monoclinic La2NiIr (Cm) by mBEEF => volume 27.8 Å³/atom
trigonal CsInW2O8 (P-3m1), ε_biax = -3% in the (10-10) plane by SevenNet-l3i5 (machine-learned potential) => energy relative to the unstrained cell 4.553 meV/atom, mean in-plane stress, positive in tension -1.171 GPa
tetragonal Cs4TlCl5 (I4) by PET-OMat-S (machine-learned potential) => volume 42.6 Å³/atom
hexagonal ZrAgZn (P-6m2) by r²SCAN (remark: doubtful) => density of states within about 0.2 eV of the Fermi level 0.605 states/eV per atom
Ag2PbO2 (C2/c), +1.2% biaxial strain in the (010) plane by r²SCAN => longest distance from Ag to its first shell of neighbours 2.106 Å, strain normal to the (010) plane -1.748 %
Pb2Sn2Se2TeS (Cm), -0.8% uniaxial strain along [010] by PET-OMAD-S (machine-learned potential) (remark: without LO-TO splitting) => top optical phonon 166 cm-1
MoBr3 (R-3c) by r²SCAN (remark: not the ground state; doubtful: two programs disagree under PBEsol) => net moment 0.75 μB/atom
tetragonal Hf4ZrN4 (I4/m) by HSEsol => volume 12.7 Å³/atom